Calculated properties

compound  symmetry  case  functional  remark  E_surf [J/m^2]
RhAuSn4  P4/mmm  (001) surface  DFT-r2SCAN  -  0.57
ordered Ga2Sn0.5Ge0.5S(121)  #82  -  DFT-r2SCAN  -  0.58
MgB2C2(100)  #26  -  DFT-r2SCAN  -  1.45
Ga3BAs4(110)  #121  -  DFT-r2SCAN  -  0.79
PtSn  Pm-3m  (211) surface  r2SCAN+rVV10  -  0.10
WIrAl(100)  #216  -  DFT-r2SCAN  -  2.81
BeCl2  R3m  (10-11) surface  r2SCAN+rVV10  may be polar  0.32
Zr6Sn2C5  P-3m1  (0001) surface  DFT-r2SCAN  -  0.92
Li3Ti3V5Co8Si8(01-12)  #160  non-spin-polarized  DFT-r2SCAN  may be polar  2.54
TlBa2TaO6  Fm-3m  (331) surface  DFT-r2SCAN  may be polar  1.13
CaWN2(0001)  #194  -  r2SCAN+rVV10  may be polar  4.13
PbSn3Nb4O12F4(001)  #13  -  r2SCAN+rVV10  -  0.83
AgMg3PdVO4(PO4)2(010)  #15  -  r2SCAN+rVV10  -  1.08
SrLa3Cr2Ru2O12(100)  #26  -  DFT-r2SCAN  -  1.30
Sc15VRu8OsPt7(201)  #8  -  DFT-r2SCAN  -  2.00
Ag13Zn2(1-20)  #2  -  DFT-r2SCAN  -  0.97